We ran r2SCAN+rVV10 on SrCaCu4Ga2 (#166) and found that its E_f is -0.3 eV per atom.